Calculated properties

Q: What does HSE06 ΔSCF on r²SCAN+rVV10 geometries give for a surface As atom (bonded to 3 Ga, and to W of the adsorbate; 0.2 Å below the adsorbate-free surface's top heavy atom) beside intact adsorbed WF6 on bare, unpassivated (110) GaAs (coverage 0.74 × 10¹⁴ cm⁻²) (remark: its lab check passed, but had no case like this)?
A: The As 3d5/2 relative binding energy (substrate line set to zero) is 0.27 eV.